Calculated properties

the Ga₄CuY₅ (101) surface in P4/mmm, no. 123 (thickness t = 6.8 Å) was studied in r²SCAN, where its workfunction equals 3.6 eV.
the AuBa₂P (110) surface in Fm3̄m, no. 225 (thickness t = 16.5 Å) was studied in HSE06, where its mean distance to the closest neighbouring atom equals 3.332 Å, its vertical distance between the film's topmost and bottommost nuclei equals 14.14 Å and its minimum distance between any two atoms equals 3.244 Å.
A Pᵢ× center in In₄N₃P in Pm, no. 6 (supercell size: 32 atoms, reference: pure elements) was studied in LDA (remark: doubtful: it includes the strain energy of another functional's geometry), where its formation enthalpy equals 1.9 eV.
A Cs_K center in Ta₂NaKO₆ in Fm3̄m, no. 225 (on 1 of 4 sublattice sites) was studied in PBEsol, where its substitutional energy equals 1.4 eV.
Within HSE06, the Al₂InNAs₂ (010) surface in Cm, no. 8 (thickness t = 5.6 Å) is found to have an EA of 4.2 eV.
A Ti_Cr center in TaCrCa₂O₆ in C2/m, no. 12 (on 1 of 4 sublattice sites) was studied in vdW-DF-C09 (remark: not the ground state; doubtful: the run may have ended in a false, metastable or unconverged electronic or spin state), where its net spin magnetisation per cell equals 8 μ_B.
the CuIrRu (100) surface in P4/nmm, no. 129 (thickness t = 10.7 Å) was studied in HSE06 (remark: doubtful: it includes the strain energy of another functional's geometry), where its surface formation energy equals 2.7 J/m^2.
Within HSE06, a Li_Ir center in Al₃Ir in P6₃/mmc, no. 194 (dopant: Li, 12.5%) is found to have a density of states within about 0.4 eV of the Fermi energy of 0.201 states/eV per atom.